r²SCAN ΔSCF on r²SCAN+rVV10 geometries run on Ir(111) with one fcc-bound O atom per four top-layer Ir atoms (2×2 periodicity), surface Ir atom (bonded to 9 Ir, and to Cl and W of the adsorbate; 1.2 Å below the adsorbate-free surface's top heavy atom) beside reacted WOCl4 (split into Cl3OW (on Ir and O) and Cl (on Ir)), coverage 0.98 per nm² (remark: its lab check passed, but had no case like this; other products may be lower) finished: Ir 4f7/2 core-level binding energy (CLBE, Fermi-level reference, aligned to one measured peak) = 60.45 eV, ΔBE(Ir 4f7/2) vs. the substrate peak = -0.36 eV, ΔBE_initial(Ir 4f7/2) vs. substrate peak = -0.36 eV, screening component of the substrate-referenced iridium 4f7/2 binding-energy shift = 0.00 eV